Computed values

PBEsol run on monoclinic CoPt3Ge2Si2 in Pm, #6 finished: mean distance from the Pt site to its 10 nearest neighbours = 2.670 Å